Simulation summary

compound & symmetry & case & functional & remark & result \\
\hline
cubic SnSTe & F$\bar{4}$3m, no. 216 & keeping the ReSTe lattice & vdW-DF3-opt2 & - & DOS within ~0.4 eV of E$_F$ 0.315 states/eV per atom \\
hexagonal SrLi$_6$Zn$_4$ intermetallic & P$\bar{6}$m2, no. 187 & - & r2SCAN+rVV10+SOC & - & DOS within ~0.4 eV of E$_F$ 0.448 states/eV per atom \\
orthorhombic Ti$_3$TaCo$_4$Al$_4$ intermetallic & Pmm2, no. 25 & - & DFT (PBEsol) & - & DOS within ~0.4 eV of E$_F$ 1.006 states/eV per atom \\
monoclinic Fe$_5$Ni$_7$ intermetallic & C2/m, no. 12 & - & r2SCAN meta-GGA & - & DOS within ~0.4 eV of E$_F$ 0.732 states/eV per atom; spin polarization near the Fermi level -62.21 %; highest spin magnetic moment among all atomic sites 2.920 μ_B \\
cubic indium sulfide In$_3$S$_4$ & Fd$\bar{3}$m, no. 227 & +1% [001] uniaxial strain, lateral dimensions fixed & r2SCAN-L & - & DOS within ~0.4 eV of E$_F$ 0.348 states/eV per atom \\
tetragonal V$_5$W$_3$Pd$_4$ intermetallic & I4mm, no. 107 & I4mm configuration, 50% heteroatomic pairs & HSE06 hybrid DFT & - & DOS within ~0.4 eV of E$_F$ 0.507 states/eV per atom \\
orthorhombic lithium yttrium scandium telluride Li$_2$YScTe$_4$ & Cmmm, no. 65 & - & EV93 & - & DOS within ~0.4 eV of E$_F$ 0.246 states/eV per atom \\
Ta2NbIr3Ga3 & Ama2 & - & DFT (PBEsol) & - & DOS within ~0.4 eV of E$_F$ 0.374 states/eV per atom; energy relative to the Amm2 ordering with 0% unlike pairs -0.056 meV/atom \\
In4B3As7 & R3m & - & DFT-LDA & - & DOS within ~0.4 eV of E$_F$ 0.083 states/eV per atom \\
orthorhombic vanadium nickel arsenide VNiAs & Pnma, no. 62 & +2% [100] uniaxial strain & r2SCAN meta-GGA & - & DOS within ~0.4 eV of E$_F$ 0.612 states/eV per atom; strain energy 2.457 meV/atom; axial stress under uniaxial loading (tensile positive) 3.155 GPa \\
Sr4Ca4Mg3Ag & P1 & - & r2SCAN meta-GGA & - & DOS within ~0.4 eV of E$_F$ 0.980 states/eV per atom \\
monoclinic W$_2$Pt$_2$AlCu intermetallic & P2$_1$/m, no. 11 & (001) plane strained biaxially by -3% & SCAN & - & DOS within ~0.4 eV of E$_F$ 0.414 states/eV per atom \\
Ti2CoIrGe2 & Pmc21 & - & DFT (PBEsol) & - & DOS within ~0.4 eV of E$_F$ 0.743 states/eV per atom; modulus of rigidity (Hill average) 84.91 GPa; VRH-averaged elastic modulus E 222.2 GPa; Poisson's ratio from the Hill-averaged bulk and shear moduli 0.309; longitudinal sound speed in the polycrystalline material 5.654 km s⁻¹; transverse elastic wave velocity in the polycrystal 2.974 km s⁻¹ \\
orthorhombic iron nickel boride FeNi$_7$B$_4$ & Cmm2, no. 35 & - & HSEsol & - & DOS within ~0.4 eV of E$_F$ 0.337 states/eV per atom; spin polarization near the Fermi level -20.34 %; highest spin magnetic moment among all atomic sites 3.004 μ_B \\
orthorhombic indium selenide In$_2$Se & Pnnm, no. 58 & under an applied pressure of 2 GPa & DFT (PBEsol) & - & DOS within ~0.4 eV of E$_F$ 0.302 states/eV per atom \\
TiMo3Se2Te6 & P3m1 & - & mBEEF & - & DOS within ~0.4 eV of E$_F$ 0.249 states/eV per atom \\
monoclinic palladium zinc phosphide Pd$_8$Zn$_2$P & C2/m, no. 12 & - & r2SCAN meta-GGA & - & DOS within ~0.4 eV of E$_F$ 0.421 states/eV per atom \\
orthorhombic NbTa$_5$Mo$_6$ intermetallic & Immm, no. 71 & keeping the NbW$_5$Mo$_6$ lattice & r2SCAN+rVV10 & - & DOS within ~0.4 eV of E$_F$ 0.657 states/eV per atom \\
Cr6FeNi5 & Immm & - & DFT (PBEsol) & - & DOS within ~0.4 eV of E$_F$ 1.484 states/eV per atom; spin polarization near the Fermi level 7.50 %; highest spin magnetic moment among all atomic sites 1.946 μ_B \\
monoclinic Mn$_3$Fe$_3$PdNi intermetallic & C2/m, no. 12 & - & DFT (PBEsol) & - & DOS within ~0.4 eV of E$_F$ 1.104 states/eV per atom; spin polarization near the Fermi level 15.36 %; highest spin magnetic moment among all atomic sites 2.872 μ_B \\
monoclinic TaSn$_2$VTe$_7$Se & Pm, no. 6 & - & vdW-DF2 & - & DOS within ~0.4 eV of E$_F$ 0.683 states/eV per atom \\
tetragonal AgCuNi$_8$La$_4$Sb$_6$ & I$\bar{4}$2m, no. 121 & - & DFT (PBEsol) & - & DOS within ~0.4 eV of E$_F$ 0.566 states/eV per atom \\
NbGe7C8 & P3m1 & - & revTPSS & doubtful: the average over energy may be far from the value at the Fermi level itself, and can even change the other way & DOS within ~0.4 eV of E$_F$ 0.125 states/eV per atom \\
tetragonal zirconium vanadium germanide Zr$_4$VGe$_3$ & I4/mcm, no. 140 & - & vdW-DF3-opt1 & - & DOS within ~0.4 eV of E$_F$ 0.724 states/eV per atom \\